DFT results

bixbyite In$_{2}$O$_{3}$, N$_{O}$–Ti$_{In}$ pair, charge +1, spin 1/2, on the In site with 6 O at a mean 2.19 Å, about C1 symmetry, nucleus: In with 5 O at 2.14 to 2.22 Å and 1 N at 2.21 Å, 2.21 Å from the atom with the most spin
functional: PBEsol on HSE06 geometries
remark: this charge is never the stable one; the isotropic part lacks core polarization
isotropic hyperfine coupling constant a$_{iso}$ for ¹¹⁵In: -148 MHz
axial hyperfine parameter b for indium-115 (with A∥ = a + 2b): -0.80 MHz

monoclinic ZnGaInO$_{4}$ in #10, Ga$_{Zn}$–Li$_{Zn}$ pair, Ga and Zn ordered in rows, charge +1, spin 1/2, about C1 symmetry, nucleus: In with 6 O at 2.15 to 2.26 Å, 3.11 Å from the atom with the most spin
functional: PBEsol on HSE06 geometries
remark: the isotropic part lacks core polarization
isotropic hyperfine coupling constant a$_{iso}$ for ¹¹⁵In: -19.6 MHz
axial hyperfine parameter b for indium-115 (with A∥ = a + 2b): -0.33 MHz